r2SCAN+rVV10 predicts that Pnma Nb2C(011) on Pm-3m NiAl(110) has a work of separation per unit area of 2.63 J m-2, a shortest interatomic distance across the interface of 2.15 Å and a Φ(Nb2C) − Φ(NiAl) of -1.05 eV.